Simulation summary

rhombohedral NiPdPtFe (R3m, #160) by EAM (force field) → lowest zone-centre optic mode frequency (negative when imaginary) 57.26 cm⁻¹
triclinic ordered Ir2Te0.75S2.25 (P1, #1) by PET-OMAD-S+D3(BJ) (machine-learned potential) → average volume per atom 16.8 Å³ per atom
Na5Co2S4Br (I4mm), neutral Co vacancy, 36-atom cell by PBEsol (remark: doubtful: the moment doesn't fit the electron count, so bands are partly filled on this k-mesh) → cell spin magnetic moment 3.704 μB, largest local magnetic moment (spin contribution) 2.010 μB
tetragonal ordered In0.6Ga0.4N (I-4m2, #119), substitutional Sc on the In site (site 2 of 2), 1 in 15 by r2SCAN → unit-cell edge length a 3.373 Å, cell parameter along the c axis 24.16 Å, ⟨d⟩ from the doped site to its 4 NNs 2.086 Å, relative variation of the volume per atom -0.326 %
orthorhombic PtSnO4(100) slab (Cmmm, #65), 16.3 Å film by HSE06 → CBM depth below vacuum 6.93 eV
orthorhombic ordered In0.5Ga0.5Se (Pmma, #51), free-standing 2D crystal, 1 layer by LDA → CBM depth below vacuum 4.31 eV
tetragonal FeYGe(100) slab (I4/mmm, #139), 8.0 Å film by LDA → density of states within about 0.2 eV of the Fermi energy 0.955 states/eV per atom, spin polarisation in the vicinity of the Fermi level -35.57 %, largest local magnetic moment (spin contribution) 1.417 μB
monoclinic Cu4Yb3Si4 (C2/m, #12), neutral Yb-on-Cu antisite, 33-atom cell, from the pure elements by PBEsol → defect formation energy 1.21 eV